DFT results

T′-La4Ni3O8; DFT-PBEsol; average DOS within approximately ±0.4 eV of the Fermi level 0.305 states/eV per atom; spin polarisation of the electronic states near the Fermi level -15.20 %; highest spin magnetic moment among all atomic sites 0.286 μ_B
Zr8ZnN4 (#2), neutral Zr vacancy (V_Zr) (site 2 of 2), 26 atoms per supercell; mTASK; average DOS within approximately ±0.4 eV of the Fermi level 0.494 states/eV per atom